{"compound": "(0001)-oriented wurtzite-phase ZnO, surface-hydroxylated to 5.6 bridging OH groups/nm²", "system": "surface Zn atom (bonded to 4 O; 1.3 Å below the adsorbate-free surface's top heavy atom; Zn-O 1.95 to 2.03 Å) beside the adsorbed product of the step OH* + AcOH → OAc* + H2O, 0.92 nm⁻² coverage", "method": "r²SCAN ΔSCF on r²SCAN+rVV10 geometries", "remark": "the slab has an unscreened polarization field; the product may have lower forms", "final-state component of the Zn 2p3/2 CLS (referenced to the substrate line) [eV]": 0.19}